Q: What does r²SCAN+rVV10 give for ferroelectric orthorhombic (Pca2_1) Hf0.5Zr0.5O2(001) sandwiched between short-circuited Si-terminated CoSi2(001) electrodes (8 cation planes thick, ordered alloy, fluorite-type CoSi2 strained to fit the film, abrupt single-domain model, polarization counted from cubic fluorite, with 1 O added for each outermost cation at its top interface, polarized toward the top interface, planes counted from the interface that the polarization points away from) (remark: not checked against measurements; the electrode is strained by up to 5.1%; an electrode reconstructed)?
A: The mean cation Bader charge in cation plane 1 is 2.58 e, the mean cation Bader charge in cation plane 2 is 2.67 e, the mean cation Bader charge in cation plane 3 is 2.67 e, the mean cation Bader charge in cation plane 4 is 2.67 e, the mean cation Bader charge in cation plane 5 is 2.67 e and the mean cation Bader charge in cation plane 6 is 2.67 e.

Q: What does r²SCAN+rVV10 give for a short-circuited metal-ferroelectric-metal capacitor of P4mm PbTiO3(001) with SrO-terminated SrRuO3(001) as the metal (TiO2-terminated film of 17 cation planes between cubic perovskite SrRuO3 electrodes strained to fit it, abrupt single-domain, a full Nb layer substituting the film's top terminal cations, P pointing toward the bottom electrode, counting from the top interface) (remark: not checked against measurements)?
A: The mean cation Bader charge in cation plane 1 is 2.85 e, the mean cation Bader charge in cation plane 2 is 1.43 e, the mean cation Bader charge in cation plane 3 is 2.29 e, the mean cation Bader charge in cation plane 4 is 1.43 e, the mean cation Bader charge in cation plane 5 is 2.29 e and the mean cation Bader charge in cation plane 6 is 1.43 e.

Q: What does r²SCAN+rVV10 give for a short-circuited RuAl(110)/Hf0.5Zr0.5O2(001)/RuAl(110) capacitor with a ferroelectric Pca2_1 film (8 cation planes thick, ordered alloy, CsCl-type RuAl strained to fit the film, abrupt single-domain model, polarization counted from cubic fluorite, with 1/2 F added for each outermost cation at its top interface, polarized away from the top interface, planes counted from the interface that the polarization points away from) (remark: not checked against measurements)?
A: The mean cation Bader charge in cation plane 1 is 2.62 e, the mean cation Bader charge in cation plane 2 is 2.67 e, the mean cation Bader charge in cation plane 3 is 2.67 e, the mean cation Bader charge in cation plane 4 is 2.67 e, the mean cation Bader charge in cation plane 5 is 2.67 e and the mean cation Bader charge in cation plane 6 is 2.67 e.

Q: What does r²SCAN+rVV10 give for a shorted thin-film capacitor of wurtzite-structured Al0.75Y0.25N(0001) with N-terminated ZrN(111) as top and bottom electrodes (8 cation planes thick, ordered alloy (minority cations in zigzag chains), epitaxially strained rock-salt ZrN, single polar domain, cation planes indexed along the polarization direction) (remark: not checked against measurements; an electrode reconstructed; an interface reacted)?
A: The mean cation Bader charge in cation plane 1 is 2.32 e, the mean cation Bader charge in cation plane 2 is 2.29 e, the mean cation Bader charge in cation plane 3 is 2.28 e, the mean cation Bader charge in cation plane 4 is 2.28 e, the mean cation Bader charge in cation plane 5 is 2.28 e and the mean cation Bader charge in cation plane 6 is 2.28 e.

Task: estimate the r²SCAN+rVV10 result for (0001)-oriented wurtzite AlN between shorted (001)-oriented silver electrodes (8 cation layers, mismatch taken up by straining the fcc Ag, abrupt interfaces, no domain walls, layers counted from the electrode the polarization points away from) (remark: not checked against measurements; the electrode is strained by up to 7.0%; an electrode reconstructed).
Answer: mean cation Bader charge in cation plane 1 2.39 e, mean cation Bader charge in cation plane 2 2.40 e, mean cation Bader charge in cation plane 3 2.40 e, mean cation Bader charge in cation plane 4 2.40 e, mean cation Bader charge in cation plane 5 2.40 e and mean cation Bader charge in cation plane 6 2.40 e